wurtzite AlN [P6_3mc], Cr substituting for Al (CrAl), +2 charge state, S = 1/2, symmetry close to Cs | PBEsol on HSE06 geometries | net spin on all the Al atoms: 0.05 electrons | net spin on all the Cr atoms: 0.95 electrons | net spin on all the N atoms: 0.00 electrons